Simulation summary

compound, system, theory, remark, initial-state Si 2p binding-energy shift caused by the defect (one atom 0.6 Å from the defect's centre) [eV], initial-state O 1s binding-energy shift caused by the defect (one atom 1.3 Å from the defect's centre) [eV], initial-state O 1s binding-energy shift caused by the defect (one atom 1.9 Å from the defect's centre) [eV], initial-state Si 2p binding-energy shift caused by the defect (one atom 2.1 Å from the defect's centre) [eV], initial-state Si 2p binding-energy shift caused by the defect (one atom 2.8 Å from the defect's centre) [eV], initial-state Si 2p binding-energy shift caused by the defect (one atom 2.9 Å from the defect's centre) [eV]
SiO2 on Si(001) (model 3), "regular Si-Si bond with added F (charge +1; 0.6 Å into the Si from the interface; nearest its centre are Si at 0.6 Å, O at 1.3 Å and O at 1.9 Å) in a stack", PBEsol on HSE06 geometries, "atoms' shifts narrowly missed their lab check; one small model of the interface; the passivant doesn't stay bonded at the defect; the named bond stays whole, and another breaks", 0.51, 0.41, 0.40, 0.41, 0.40, 0.33